DFT results

Task: estimate the SevenNet-l3i5 (machine-learned potential) result for Ba2RuNbO6 [P4/mmm, no. 123] (under biaxial strain of +3% in the (001) plane).
Answer: ΔE vs. the undeformed cell 23.43 meV per atom and ⟨σ∥⟩ (tension positive) 8.650 GPa